DFT results

We ran LDA on a neutral vacant Nb site (Va_Nb) in WNbS4 in P-6m2 (24-atom cell, from the pure elements) (remark: doubtful: it includes the strain energy of another functional's geometry) and found that its formation energy is 5.86 eV.

When a neutral vacant C site (Va_C) in La2C3 in I-43d (40-atom cell, La-rich) is calculated with PET-OMat-S (machine-learned potential), the formation energy is 0.71 eV.

We ran MACE-MPA-0+D3(BJ) (machine-learned potential) on a neutral N-on-Al antisite (site 3 of 3) in InGa2Al3N6 in Pm (24-atom cell, from the pure elements) and found that its formation energy is 9.02 eV.

When a neutral Zr vacancy in α-Zr in P63/mmc (36-atom cell, from the pure elements) is calculated with MACE-MPA-0 (machine-learned potential), the formation energy is 2.29 eV. When Zr (β (bcc), Im-3m) is measured, the vacancy formation energy is 1.75 eV.